Calculated properties

A La-on-Hf substitution (LaHf) in monoclinic HfO2 (space group P2_1/c, monoclinic) (charge +1, spin 1, about C1 symmetry, nucleus: Hf with 7 O at 2.04 to 2.18 Å, 2.04 Å from the atom with the most spin) was studied in DD-PBE0 on HSE06 geometries (remark: a lower, rearranged state exists; the isotropic part lacks core polarization), where its isotropic ¹⁷⁷Hf hyperfine coupling a equals -12.5 MHz and its axial ¹⁷⁷Hf hyperfine coupling b (A∥ = a + 2b) equals 0.36 MHz.